Computed values

When the cleavage of the Si–O bond by H<sub>3</sub>PO<sub>4</sub> in water for the Si(OH)<sub>3</sub>-OSiH<sub>3</sub> cluster model of SiO<sub>2</sub> (with 6 extra explicit water molecules and 1 M etchant, via an associative route) is calculated with PBE0-D3(BJ)/SMD//B3LYP-D4 (remark: this method missed its lab check), the Gibbs free energy barrier at 25 °C (largest rise from the reactants or any preceding minimum) is 72.2 kJ mol⁻¹ and the log10 of the reaction rate per bond in 1/s from the Eyring equation at 25 °C with 1 M etchant is 0.1.
We ran PBE0-D3(BJ)/SMD//B3LYP-D4 on HF-induced splitting of SiF<sub>3</sub>-NHCH<sub>3</sub> (SiCN model cluster) at its Si–N bond with H<sub>3</sub>O⁺ as co-reactant under aqueous conditions (3 extra explicit H2O, [preassociated etchant] = 1 M, associative alternative to the lowest-energy path found) (remark: this method missed its lab check; ωB97M-V's Si-N barriers are far below those from measured etch rates) and found that its Gibbs free energy barrier at 25 °C (largest rise from the reactants or any preceding minimum) is 75.1 kJ mol⁻¹.
When aqueous-phase silicon–nitrogen bond hydrolysis assisted by HF in silicon nitride modeled as the Si(NHSiH<sub>3</sub>)<sub>3</sub>-NH<sub>2</sub> cluster (with 3 extra explicit water molecules and 1 M etchant, via an associative route) is calculated with r2SCAN-D4/SMD//B3LYP-D4 (remark: this method missed its lab check; another of the molecules may react from a side branch more easily; ωB97M-V's Si-N barriers are far below those from measured etch rates), the Gibbs free energy barrier at 25 °C (largest rise from the reactants or any preceding minimum) is 45.4 kJ mol⁻¹ and the log10 of the reaction rate per bond in 1/s from the Eyring equation at 25 °C with 1 M etchant is 4.8.
We ran r2SCAN-D4/SMD//B3LYP-D4 on Si–N bond cleavage by aqueous H<sub>2</sub>F<sub>3</sub>⁻ in the silicon nitride cluster model Si(NH<sub>2</sub>)(OH)<sub>2</sub>-N(SiH<sub>3</sub>)<sub>2</sub> (3 additional explicit water molecules, 1 M etchant, associative pathway, not the lowest path found) (remark: this method missed its lab check; ωB97M-V's Si-N barriers are far below those from measured etch rates) and found that its Gibbs free energy barrier at 25 °C (largest rise from the reactants or any preceding minimum) is 28.7 kJ mol⁻¹.
We ran PBE0-D3(BJ)/SMD//B3LYP-D4 on aq. H<sub>2</sub>O<sub>2</sub> oxidation of GeH<sub>2</sub>(SiH<sub>3</sub>)-SiH<sub>3</sub> (Ge-Si bond, SiGe cluster model) (with 6 extra explicit solvent waters and 1 molar etchant, an alternative (concerted oxidation) to the lowest-lying pathway found) (remark: this method missed its lab check; ωB97M-V's barriers for Ge and SiGe are far above those from measured etch rates) and found that its Gibbs free energy barrier at 25 °C (largest rise from the reactants or any preceding minimum) is 111.3 kJ mol⁻¹.
When Si-C cleavage by HF<sub>2</sub>⁻(aq) in Si(OH)<sub>3</sub>-CH<sub>2</sub>Si(OH)<sub>3</sub> (cluster model for SiC or SiCO) (with 3 extra explicit water molecules and 1 M etchant, via an associative route) is calculated with r2SCAN-D4/SMD//B3LYP-D4 (remark: this method missed its lab check), the Gibbs free energy barrier at 25 °C (largest rise from the reactants or any preceding minimum) is 123.3 kJ mol⁻¹ and the log10 of the reaction rate per bond in 1/s from the Eyring equation at 25 °C with 1 M etchant is -8.8.
When the Mo-N bond-breaking reaction in wet etching of an oxidized molybdenum nitride surface (modeled as the cluster MoO<sub>2</sub>(OH)-NHMoO<sub>2</sub>OH) by aqueous HF<sub>2</sub>⁻ (1 M etchant, 3 more waters treated explicitly, bond from the metal to the incoming group forms first) is calculated with ωB97M-V/C-PCM//B3LYP-D4 (remark: this method missed its lab check; another path, with a much lower barrier, may be taken instead; the metal has fewer neighbors than in many solids, so may react far more easily than its film; the metal may hold too few waters; ωB97M-V's barriers on metals are below measured ones; forms with a further bridge, which can be much lower, were left out), the Gibbs free energy barrier at 25 °C (largest rise from the reactants or any preceding minimum) is 25.2 kJ mol⁻¹ and the log10 of the reaction rate per bond in 1/s from the Eyring equation at 25 °C with 1 M etchant is 8.4.
We ran r2SCAN-D4/SMD//B3LYP-D4 on Si–Si acid hydrolysis of SiH<sub>2</sub>F-SiH<sub>3</sub> (silicon cluster model, aqueous, with H<sub>3</sub>O⁺) (3 additional explicit water molecules, 1 M etchant, direct pathway without an adduct, not the lowest path found) (remark: this method missed its lab check; probably too high, as the hydronium must stay beside the bond) and found that its Gibbs free energy barrier at 25 °C (largest rise from the reactants or any preceding minimum) is 146.4 kJ mol⁻¹.